Simulation summary

- InGa7N8 in Cm: derived from AMSET without the carriers' screening of phonons (r2SCAN's bands fitted to HSE06's, with spin-orbit coupling), and from the phonons' Boltzmann equation (r2SCAN) peak figure of merit with electrons at 900 K for the lattice scaled from 300 K 0.0156
- NaAgGa2O4 in I-4: derived from AMSET without the carriers' screening of phonons (r2SCAN's bands fitted to HSE06's, with spin-orbit coupling), and from the phonons' Boltzmann equation (r2SCAN) peak figure of merit with electrons at 900 K for the lattice scaled from 300 K 0.1919
- Mg4TeSe3 in R3m: derived from AMSET without the carriers' screening of phonons (r2SCAN's bands fitted to HSE06's, with spin-orbit coupling), and from the phonons' Boltzmann equation (r2SCAN+rVV10) peak figure of merit with electrons at 900 K for the lattice scaled from 300 K 0.108
- In2Ga3As3S3 in P31m, temperature: 300: derived from AMSET without the carriers' screening of phonons (r2SCAN's bands fitted to HSE06's, with spin-orbit coupling), and from the phonons' Boltzmann equation (r2SCAN) peak figure of merit with electrons at 900 K for the lattice scaled from 300 K 0.1998
- BiSc3S6 in P21/m: derived from AMSET without the carriers' screening of phonons (r2SCAN's bands fitted to HSE06's, with spin-orbit coupling), and from the phonons' Boltzmann equation (r2SCAN+rVV10) peak figure of merit with electrons at 900 K for the lattice scaled from 300 K 0.107
- Mg3ZnS4 in Pmn21, temperature: 300: derived from AMSET without the carriers' screening of phonons (r2SCAN's bands fitted to HSE06's, with spin-orbit coupling), and from the phonons' Boltzmann equation (r2SCAN+rVV10) peak figure of merit with electrons at 900 K for the lattice scaled from 300 K 0.073
- Na2GeO3 in Cmc21: derived from AMSET without the carriers' screening of phonons (r2SCAN's bands fitted to HSE06's, with spin-orbit coupling), and from the phonons' Boltzmann equation (r2SCAN) peak figure of merit with electrons at 900 K for the lattice scaled from 300 K 0.095
- ScInSe3 in Cmc21: derived from AMSET without the carriers' screening of phonons (r2SCAN's bands fitted to HSE06's, with spin-orbit coupling), and from the phonons' Boltzmann equation (r2SCAN+rVV10) peak figure of merit with electrons at 900 K for the lattice scaled from 300 K 0.75